MoNbTa$_{2}$Se$_{8}$ (space group Imm2) by PBE+D3(BJ) → heat of formation -0.8 eV/atom
cubic cesium lead chloride (space group Pm$\bar{3}$m) by vdW-DF-cx → heat of formation -1.8 eV/atom
ScB7N8 (space group Imm2) by PET-OMat-S (machine-learned potential) (remark: doubtful: it includes the strain energy of another functional's geometry) → heat of formation -0.7 eV/atom
HgSe$_{2}$ (space group Pa$\bar{3}$) by DFT (PBE) → heat of formation 0.0 eV/atom